{"compound": "dissociation of adsorbed NHNH into 2 adsorbed NH on Mo(110)", "method": "RPBE//rev-vdW-DF2", "intrinsic activation energy of the surface step, from the adsorbed reactant [eV]": 0.23, "ETS − E(gas-phase reactant) [eV]": -2.53}
{"compound": "Ru(C2H5)(CO)* fragmentation step giving Ru(CO)* + C2H5* on an Ru(10-15) slab", "method": "RPBE//rev-vdW-DF2", "intrinsic activation energy of the surface step, from the adsorbed reactant [eV]": 0.31}